First-principles data

crystal & symmetry & system & theory & result \\
\hline
orthorhombic Re3La2O9 & Imma & (110) surface plane & r²SCAN & surface formation energy 1.23 J m-2 \\
Rb7Li5Cd3Mn2Fe2Se14 & C2 & - & r2SCAN+rVV10 & ρ 4.39 g/cc; energy above the lowest-energy combination of other phases 12 meV/atom; cohesive energy 3.36 eV atom⁻¹ \\